DFT results

r2SCAN+SOC gives Ti2InN(11-20) (space group #194) (6.1 Å thick layer) a density of states within about 0.2 eV of the Fermi energy of 0.558 states/eV per atom.
HISS predicts that a Co substitutional on Rh (CoRh) in Sr2Rh2Ga3 (space group #12) (1 in every 8 substituted) (remark: doubtful: the cells may differ in a second way, such as a distortion that only some of them made, so their differences needn't come from the stated change) has a density of states within about 0.4 eV of the Fermi energy of 0.311 states/eV per atom.